Calculated properties

formula & space group & case & observed & theory & remark & result \\
\hline
monoclinic AlNbO$_4$ & - & - & - & AM05 & doubtful & hole mass (harmonic mean over directions) 2.815 m_e \\
Li$_2$CdSTe & P3m1 & +4.5% biaxial strain in the (0001) plane, other dimensions held & - & LDA & - & hole mass (harmonic mean over directions) 0.332 m_e \\
CdIn$_4$P$_4$Se & R3m & - & - & TASK & - & hole mass (harmonic mean over directions) 0.253 m_e \\
ZnO & P3m1 & +3.6% biaxial strain in the (0001) plane & unstrained ZnO (wurtzite, P63mc): hole mass = 0.59 m_e (single value) & PBEsol & - & hole mass (harmonic mean over directions) 0.360 m_e; median energy of the optical transitions 5.471 eV; energy relative to the unstrained cell 20.75 meV/atom; mean in-plane stress, positive in tension 7.708 GPa \\
CO$_2$ & Pbcn & at 1.5 GPa & - & LDA & - & hole mass (harmonic mean over directions) 2.234 m_e \\
SrYAgSe$_3$ & Cmcm & +1.5% biaxial strain in the (100) plane & - & r²SCAN & - & hole mass (harmonic mean over directions) 0.482 m_e; energy relative to the unstrained cell 3.084 meV/atom; mean in-plane stress, positive in tension 1.303 GPa \\
ordered AlP$_{0.75}$Sb$_{0.25}$ & P-4m2 & - & - & PBEsol & doubtful & hole mass (harmonic mean over directions) 0.348 m_e \\
Ga$_8$AsP$_3$Sb$_4$ & C2 & on the lattice of Al8AsP3Sb4 & - & PBEsol & - & hole mass (harmonic mean over directions) 0.079 m_e \\
chalcopyrite AgGaTe$_2$ & - & -1% uniaxial strain along [110] & - & r²SCAN & - & hole mass (harmonic mean over directions) 0.167 m_e; energy relative to the unstrained cell 0.510 meV/atom; uniaxial stress, positive in tension -0.506 GPa \\
RbNaBi$_2$Ti$_4$O$_{12}$ & Amm2 & on the lattice of KNaBi2Ti4O12 & - & r²SCAN & doubtful & hole mass (harmonic mean over directions) 1.515 m_e \\
Rb$_2$GeBr$_4$ & I4/mmm & - & - & r²SCAN & - & hole mass (harmonic mean over directions) 0.163 m_e; shear modulus (Hill average) 8.12 GPa; Young's modulus (Hill average) 21.22 GPa; elastic constant C11 42.41 GPa; elastic constant C12 5.11 GPa \\
Lu$_2$Si$_2$O$_7$ & C2/m & +2.25% shear strain between [001] and [010] & - & r2SCAN+rVV10+SOC & - & hole mass (harmonic mean over directions) 3.077 m_e; energy relative to the unstrained cell 1.534 meV/atom; shear stress 1.759 GPa \\
NaSr$_2$Ca$_2$B$_3$N$_6$ & Fmmm & - & - & revTPSS & - & hole mass (harmonic mean over directions) 0.771 m_e \\
calcite-type InBO$_3$ & R-3c & -2% uniaxial strain along [1-100] & - & GLLB-SC & - & hole mass (harmonic mean over directions) 1.595 m_e \\
C$_{12}$H$_{12}$S$_4$ & P2$_1$/c & - & - & rVV10 & - & hole mass (harmonic mean over directions) 0.903 m_e \\
In2S3 & Cc & -3% uniaxial strain along [010] & - & r²SCAN & - & hole mass (harmonic mean over directions) 1.062 m_e; energy relative to the unstrained cell 1.834 meV/atom; uniaxial stress, positive in tension -0.685 GPa \\
beta-MgMoO$_4$ & - & - & - & PBEsol & doubtful & hole mass (harmonic mean over directions) 2.405 m_e \\
Na2InGaS4 & Amm2 & - & - & HSE06 & doubtful & hole mass (harmonic mean over directions) 1.617 m_e \\
α-CsPbI$_3$ & Pm-3m & - & - & LDA & - & hole mass (harmonic mean over directions) 0.083 m_e \\
SrMg$_5$Se$_6$ & C2/m & - & - & r²SCAN & - & hole mass (harmonic mean over directions) 0.421 m_e \\
ordered Hf$_{0.25}$Ti$_{0.75}$O$_2$ & Immm & +1.6% uniaxial strain along [100], other dimensions held & - & r²SCAN & - & hole mass (harmonic mean over directions) 2.108 m_e; energy relative to the unstrained cell 4.305 meV/atom; uniaxial stress, positive in tension 7.754 GPa \\
ordered GeSe$_{0.5}$Te$_{0.5}$ & - & sheet & - & rMS-RPBEl & - & hole mass (harmonic mean over directions) 0.116 m_e \\
Sr$_2$LuNbO$_6$ & C2/m & - & - & r²SCAN & - & hole mass (harmonic mean over directions) 0.905 m_e; shear modulus (Hill average) 76.13 GPa; Young's modulus (Hill average) 196.2 GPa; Poisson's ratio (Hill average) 0.289; longitudinal speed of sound in a polycrystal 6.302 km/s \\
BaSrHfS$_4$ & Cmmm & -0.5% biaxial strain in the (001) plane & - & BLYP & doubtful & hole mass (harmonic mean over directions) 0.853 m_e \\
Ca$_2$SnO$_4$ & Pnma & - & - & r²SCAN & - & hole mass (harmonic mean over directions) 1.312 m_e \\
C$_{14}$H$_{12}$F$_{12}$I$_2$N$_2$ & P-1 & at 2 GPa & - & SCAN+rVV10 & doubtful & hole mass (harmonic mean over directions) 4.038 m_e \\
α-quartz GeO$_2$ & P3$_1$21 & -2% uniaxial strain along [0001] & - & HSE06 & doubtful & hole mass (harmonic mean over directions) 3.367 m_e \\
Hf$_2$Ti$_2$SnS$_{10}$ & C2/m & +1.6% biaxial strain in the (100) plane & - & rev-vdW-DF2 & - & hole mass (harmonic mean over directions) 0.683 m_e; energy relative to the unstrained cell 2.869 meV/atom; mean in-plane stress, positive in tension 1.456 GPa \\
hexagonal K3Bi & P63/mmc & at 4 GPa & - & PBEsol & doubtful & hole mass (harmonic mean over directions) 1.068 m_e \\
PbSnS$_2$ & Amm2 & +0.5% biaxial strain in the (001) plane & - & MS0 & - & hole mass (harmonic mean over directions) 0.204 m_e \\
double perovskite Ca$_3$WO$_6$ & - & +1% biaxial strain in the (100) plane & - & r²SCAN & doubtful & hole mass (harmonic mean over directions) 4.196 m_e \\
Mg$_4$Mo$_3$WN$_8$ & Imm2 & -1% biaxial strain in the (001) plane & - & r²SCAN & - & hole mass (harmonic mean over directions) 0.392 m_e; energy relative to the unstrained cell 3.944 meV/atom; mean in-plane stress, positive in tension -6.328 GPa \\